Simulation summary

ordered Ga0.5Al0.5Sb0.5As0.5 (space group I2_12_12_1) | r2SCAN (remark: doubtful: it includes the strain energy of another functional's geometry) | energy of mixing from GaAlAs2 and GaAlSb2 in the P-4m2 structure: 18.11 meV/atom